{"compound": "MgZnPbMnO6", "space_group": "R3, No. 146", "method": "DFT (PBEsol)", "remark": "doubtful", "hole effective mass mh* harmonically averaged over directions [m_0]": 4.111}
{"compound": "KNbO3", "space_group": "Amm2, No. 38", "system": "at 5 GPa", "method": "mTASK", "remark": "doubtful", "hole effective mass mh* harmonically averaged over directions [m_0]": 1.490}
{"compound": "Mg2Al2Se5", "space_group": "P-3m1, No. 164", "method": "PBEsol+D3(BJ)", "hole effective mass mh* harmonically averaged over directions [m_0]": 0.602}
{"compound": "Na2H4InO4Cl", "space_group": "P4/nmm", "method": "SCAN", "remark": "doubtful", "hole effective mass mh* harmonically averaged over directions [m_0]": 5.821}
{"compound": "BaGe3O4", "space_group": "P-62c, No. 190", "system": "+0.8% biaxial strain in the (10-10) plane", "method": "DFT (PBEsol)", "hole effective mass mh* harmonically averaged over directions [m_0]": 0.809, "strain energy per atom [meV/atom]": 0.569, "direction-averaged in-plane stress σip (positive for tension) [GPa]": 0.757}
{"compound": "Si3C4", "space_group": "C2/m, No. 12", "method": "DFT (PBEsol)", "hole effective mass mh* harmonically averaged over directions [m_0]": 0.449}
{"compound": "SrLiTeF", "space_group": "P4/nmm, No. 129", "method": "DFT (LDA)", "remark": "doubtful", "hole effective mass mh* harmonically averaged over directions [m_0]": 0.553}
{"compound": "CsKIn2F6", "space_group": "R3, No. 146", "system": "+2.4% biaxial strain in the (10-10) plane", "method": "DFT (PBEsol)", "remark": "doubtful", "hole effective mass mh* harmonically averaged over directions [m_0]": 1.589}
{"compound": "chalcopyrite AgGaS2", "space_group": "I-42d, No. 122", "system": "+1.6% biaxial strain in the (100) plane, other dimensions held", "method": "DFT (r2SCAN)", "hole effective mass mh* harmonically averaged over directions [m_0]": 0.526, "strain energy per atom [meV/atom]": 4.537, "direction-averaged in-plane stress σip (positive for tension) [GPa]": 2.166}
{"compound": "In2GeF4", "space_group": "I4/mmm, No. 139", "method": "DFT (LDA)", "hole effective mass mh* harmonically averaged over directions [m_0]": 1.605}
{"compound": "cristobalite-type GeO2", "space_group": "P4_12_12, No. 92", "method": "DFT (LDA)", "hole effective mass mh* harmonically averaged over directions [m_0]": 2.287}
{"compound": "Al7N2P2As3", "space_group": "Cm, No. 8", "method": "r2SCAN+rVV10", "hole effective mass mh* harmonically averaged over directions [m_0]": 0.420}
{"compound": "LaYSn2Sb2O12", "space_group": "P31m, No. 157", "system": "+1.5% biaxial strain in the (0001) plane", "method": "DFT (PBEsol)", "hole effective mass mh* harmonically averaged over directions [m_0]": 3.305, "strain energy per atom [meV/atom]": 4.961, "direction-averaged in-plane stress σip (positive for tension) [GPa]": 3.960}
{"compound": "InAl4AsSb4", "space_group": "I-4, No. 82", "system": "at 1 GPa", "method": "r2SCAN+rVV10", "hole effective mass mh* harmonically averaged over directions [m_0]": 0.203}
{"compound": "CsAsH", "space_group": "C2/m, No. 12", "method": "SCAN", "hole effective mass mh* harmonically averaged over directions [m_0]": 0.572}
{"compound": "CsSn2Br5", "space_group": "I4/mcm", "system": "+3% uniaxial strain along [110]", "method": "DFT (PBEsol)", "remark": "doubtful", "hole effective mass mh* harmonically averaged over directions [m_0]": 1.677}
{"compound": "KMnCl3", "space_group": "Pm-3m, No. 221", "system": "-3% biaxial strain in the (111) plane", "method": "HISS", "remark": "doubtful", "hole effective mass mh* harmonically averaged over directions [m_0]": 0.954}
{"compound": "Li2InBiCl6", "space_group": "R-3, No. 148", "method": "mBJ", "hole effective mass mh* harmonically averaged over directions [m_0]": 0.956}
{"compound": "H4SnNCl3", "space_group": "R3", "system": "on the lattice of H4SnNBr3", "method": "LAK", "hole effective mass mh* harmonically averaged over directions [m_0]": 0.726}
{"compound": "Cs2PbHgCl6", "space_group": "Fm-3m, No. 225", "method": "DFT (PBEsol)", "hole effective mass mh* harmonically averaged over directions [m_0]": 0.448}
{"compound": "C4H8N2O4", "space_group": "C2/m, No. 12", "method": "GLLB-SC", "remark": "doubtful", "hole effective mass mh* harmonically averaged over directions [m_0]": 7.439}
{"compound": "Sn3S4Se2", "system": "isolated sheet", "method": "GLLB-SC", "hole effective mass mh* harmonically averaged over directions [m_0]": 0.448}
{"compound": "Pb2SeTe", "system": "isolated sheet", "method": "vdW-DF3-opt2", "remark": "doubtful", "hole effective mass mh* harmonically averaged over directions [m_0]": 0.163}
{"compound": "Ca2NCl", "space_group": "R-3m, No. 166", "method": "DFT (r2SCAN)", "remark": "doubtful", "hole effective mass mh* harmonically averaged over directions [m_0]": 2.558}
{"compound": "Na2ScPSe2S2", "space_group": "P2/m, No. 10", "method": "DFT (LDA)", "hole effective mass mh* harmonically averaged over directions [m_0]": 0.322}
{"compound": "Cs2SiH6", "space_group": "Fm-3m", "system": "-2% uniaxial strain along [001]", "method": "DFT (PBEsol)", "hole effective mass mh* harmonically averaged over directions [m_0]": 1.626, "strain energy per atom [meV/atom]": 0.711, "uniaxial stress σ (positive in tension) [GPa]": -0.464}
{"compound": "AgHg2AlS4", "space_group": "I-42m", "method": "mTASK", "remark": "doubtful", "hole effective mass mh* harmonically averaged over directions [m_0]": 1.265}
{"compound": "PdS2Br6", "space_group": "P-1, No. 2", "system": "on the lattice of PdSe2Br6", "method": "rVV10", "remark": "doubtful", "hole effective mass mh* harmonically averaged over directions [m_0]": 1.660}
{"compound": "Ca2ZrTiO6", "space_group": "P4/mmm, No. 123", "method": "revTPSS", "hole effective mass mh* harmonically averaged over directions [m_0]": 1.441}
{"compound": "BeCd3S2Se2", "space_group": "R3m, No. 160", "method": "OFR2", "hole effective mass mh* harmonically averaged over directions [m_0]": 0.330}
{"compound": "HfSiO4", "space_group": "I4_1/amd, No. 141", "system": "-1% uniaxial strain along [001]", "method": "DFT (PBEsol)", "remark": "doubtful: two programs disagree under PBEsol", "hole effective mass mh* harmonically averaged over directions [m_0]": 2.173}
{"compound": "Pb5CdSe3Te3", "space_group": "P3m1, No. 156", "method": "DFT (r2SCAN)", "hole effective mass mh* harmonically averaged over directions [m_0]": 0.214}